Computed values

According to r2SCAN meta-GGA, PaFrO<sub>3</sub> (space group Fd-3m) has a density of 8.15 g cm⁻³.

At the r2SCAN+U level, V<sub>2</sub>CaO<sub>6</sub> (space group P312) shows a density of 2.61 g cm⁻³.

According to r2SCAN meta-GGA, Ti3Ni20P6 (space group R3m) has a density of 7.49 g cm⁻³, a formation energy ΔE<sub>cp</sub> relative to the most competing phases of 60 meV atom⁻¹, a cohesive energy of 4.88 eV/atom and an electronic density of states at the Fermi level N(E<sub>F</sub>) of 0.66 per eV per atom.

According to r2SCAN meta-GGA, Ta<sub>2</sub>CaSi<sub>4</sub>O<sub>14</sub> (space group Pmc2<sub>1</sub>) has a density of 4.14 g cm⁻³, a formation energy ΔE<sub>cp</sub> relative to the most competing phases of 47 meV atom⁻¹ and a cohesive energy of 6.73 eV/atom.

According to r2SCAN meta-GGA, TiCrO<sub>2</sub>N (space group Cc) has a density of 4.84 g cm⁻³, a formation energy ΔE<sub>cp</sub> relative to the most competing phases of 64 meV atom⁻¹ and a cohesive energy of 6.01 eV/atom.

According to r2SCAN+rVV10, Ge3SeS2 (space group P21/m) has a density of 4.03 g cm⁻³, a formation energy ΔE<sub>cp</sub> relative to the most competing phases of 31 meV atom⁻¹, a cohesive energy of 3.76 eV/atom and an electronic density of states at the Fermi level N(E<sub>F</sub>) of 0.04 per eV per atom.

At the r2SCAN meta-GGA level, NbZr<sub>6</sub>S<sub>8</sub> (space group Fm-3m) shows a density of 5.37 g cm⁻³, a formation energy ΔE<sub>cp</sub> relative to the most competing phases of 182 meV atom⁻¹, a cohesive energy of 5.86 eV/atom and an electronic density of states at the Fermi level N(E<sub>F</sub>) of 0.54 per eV per atom.

At the r2SCAN+rVV10 level, AlGaSe<sub>3</sub> (space group R3m) shows a density of 4.85 g cm⁻³, a formation energy ΔE<sub>cp</sub> relative to the most competing phases of 11 meV atom⁻¹ and a cohesive energy of 3.81 eV/atom.

According to r2SCAN meta-GGA, HfPdO<sub>4</sub> (space group Imma) has a density of 8.49 g cm⁻³, a formation energy ΔE<sub>cp</sub> relative to the most competing phases of 63 meV atom⁻¹ and a cohesive energy of 5.70 eV/atom.

At the r2SCAN+rVV10 level, Sr2SiS4 (space group Fddd) shows a density of 2.95 g cm⁻³ and a cohesive energy of 4.77 eV/atom. When Sr2SiS4 (monoclinic, P21/m) is measured, the density is 3.23 g/cm³ (X-ray density).

According to r2SCAN meta-GGA, VO<sub>2</sub> (space group P2<sub>1</sub>/c) has a density of 4.18 g cm⁻³, a formation energy ΔE<sub>cp</sub> relative to the most competing phases of 31 meV atom⁻¹ and a cohesive energy of 6.06 eV/atom. Experiment gives it a density of 4.65 g/cm³ and a cohesive energy of 5.9241 eV per atom (monoclinic, 0 K).

At the r2SCAN meta-GGA level, YTlO<sub>3</sub> (space group Ibca) shows a density of 7.55 g cm⁻³, a formation energy ΔE<sub>cp</sub> relative to the most competing phases of 39 meV atom⁻¹ and a cohesive energy of 5.21 eV/atom.

At the r2SCAN meta-GGA level, CdZr<sub>3</sub>O (space group Pm-3m) shows a density of 7.41 g cm⁻³, a formation energy ΔE<sub>cp</sub> relative to the most competing phases of 85 meV atom⁻¹ and an electronic density of states at the Fermi level N(E<sub>F</sub>) of 0.98 per eV per atom.

According to r2SCAN+rVV10, ZnN<sub>2</sub>O<sub>6</sub> (space group R-3) has a density of 3.28 g cm⁻³, a formation energy ΔE<sub>cp</sub> relative to the most competing phases of 13 meV atom⁻¹ and a cohesive energy of 3.78 eV/atom.

According to r2SCAN meta-GGA, Li2LuYFe2H12 (space group F-43m) has a density of 4.72 g cm⁻³, a formation energy ΔE<sub>cp</sub> relative to the most competing phases of 1 meV atom⁻¹ and a cohesive energy of 3.25 eV/atom.

According to r2SCAN+rVV10, Ba3PdO4 (space group Pmmm) has a density of 6.64 g cm⁻³, a formation energy ΔE<sub>cp</sub> relative to the most competing phases of 0 meV atom⁻¹ and a cohesive energy of 5.22 eV/atom.

At the r2SCAN meta-GGA level, Zn<sub>2</sub>MgO<sub>3</sub> (space group Imm2) shows a density of 4.74 g cm⁻³ and a formation energy ΔE<sub>cp</sub> relative to the most competing phases of 48 meV atom⁻¹.

At the r2SCAN meta-GGA level, ordered Sr<sub>0.5</sub>Ca<sub>0.5</sub>O (space group P4/mmm) shows a density of 4.26 g cm⁻³, a formation energy ΔE<sub>cp</sub> relative to the most competing phases of 55 meV atom⁻¹ and a cohesive energy of 5.43 eV/atom.

At the r2SCAN meta-GGA level, ordered Ga<sub>0.5</sub>Al<sub>0.5</sub>BO<sub>3</sub> (space group P2<sub>1</sub>/c) shows a density of 4.42 g cm⁻³ and a cohesive energy of 6.17 eV/atom.

According to r2SCAN meta-GGA, WMgSiN<sub>4</sub> (space group R-3) has a density of 5.32 g cm⁻³, a formation energy ΔE<sub>cp</sub> relative to the most competing phases of 163 meV atom⁻¹ and a cohesive energy of 5.67 eV/atom.

According to r2SCAN meta-GGA, AlB2-type TiB<sub>2</sub> has a density of 4.52 g cm⁻³, a formation energy ΔE<sub>cp</sub> relative to the most competing phases of -258 meV atom⁻¹, a cohesive energy of 6.80 eV/atom and an electronic density of states at the Fermi level N(E<sub>F</sub>) of 0.12 per eV per atom. As measured, TiB2 (P6/mmm) has a density of 4.5 g/cm³ (whisker) and a cohesive energy of 1860 kJ/mol.

At the r2SCAN meta-GGA level, In<sub>7</sub>Tl<sub>6</sub>NaS<sub>14</sub> (space group R-3) shows a density of 6.21 g cm⁻³, a formation energy ΔE<sub>cp</sub> relative to the most competing phases of 12 meV atom⁻¹ and a cohesive energy of 3.31 eV/atom.

According to r2SCAN meta-GGA, MoNb<sub>2</sub>K<sub>2</sub>Si<sub>6</sub>N<sub>12</sub> (space group P-62m) has a density of 4.36 g cm⁻³, a formation energy ΔE<sub>cp</sub> relative to the most competing phases of 76 meV atom⁻¹ and a cohesive energy of 5.69 eV/atom.

At the r2SCAN meta-GGA level, TiLaN<sub>2</sub> (space group Pmmn) shows a density of 6.37 g cm⁻³, a formation energy ΔE<sub>cp</sub> relative to the most competing phases of 22 meV atom⁻¹, a cohesive energy of 6.26 eV/atom and an electronic density of states at the Fermi level N(E<sub>F</sub>) of 0.39 per eV per atom.

At the r2SCAN meta-GGA level, In<sub>2</sub>Au<sub>3</sub>Tb (space group P6<sub>3</sub>/mmc) shows a density of 12.84 g cm⁻³, a formation energy ΔE<sub>cp</sub> relative to the most competing phases of 44 meV atom⁻¹ and an electronic density of states at the Fermi level N(E<sub>F</sub>) of 0.25 per eV per atom.

At the r2SCAN meta-GGA level, LuPO<sub>4</sub> (space group Cmcm) shows a density of 6.42 g cm⁻³, a formation energy ΔE<sub>cp</sub> relative to the most competing phases of 35 meV atom⁻¹ and a cohesive energy of 6.37 eV/atom. In the lab, LuPO4 (I41/amd) shows a density of 6.53 g/cm³.

At the r2SCAN meta-GGA level, Zn<sub>12</sub>CuLa (space group Fm-3c) shows a density of 7.63 g cm⁻³, a formation energy ΔE<sub>cp</sub> relative to the most competing phases of -28 meV atom⁻¹, a cohesive energy of 2.10 eV/atom and an electronic density of states at the Fermi level N(E<sub>F</sub>) of 0.14 per eV per atom.

At the r2SCAN meta-GGA level, Sr2AuO3 (space group Immm) shows a density of 7.27 g cm⁻³, a formation energy ΔE<sub>cp</sub> relative to the most competing phases of 81 meV atom⁻¹, a cohesive energy of 4.67 eV/atom and an electronic density of states at the Fermi level N(E<sub>F</sub>) of 0.07 per eV per atom.

According to r2SCAN meta-GGA, Tm<sub>15</sub>H<sub>4</sub>O<sub>15</sub>F<sub>11</sub> (space group P3m1) has a density of 9.00 g cm⁻³ and a formation energy ΔE<sub>cp</sub> relative to the most competing phases of 40 meV atom⁻¹.

According to r2SCAN meta-GGA, GaBeBO<sub>4</sub> (space group R3) has a density of 4.09 g cm⁻³ and a cohesive energy of 5.96 eV/atom.

According to r2SCAN meta-GGA, ordered Mg<sub>0.25</sub>Zn<sub>0.75</sub>O (space group P-43m) has a density of 5.01 g cm⁻³, a formation energy ΔE<sub>cp</sub> relative to the most competing phases of 37 meV atom⁻¹ and a cohesive energy of 4.12 eV/atom.

According to r2SCAN meta-GGA, AuNi<sub>2</sub>Sc<sub>3</sub>SiSb<sub>2</sub> (space group P3m1) has a density of 7.00 g cm⁻³, a formation energy ΔE<sub>cp</sub> relative to the most competing phases of 52 meV atom⁻¹ and a cohesive energy of 4.74 eV/atom.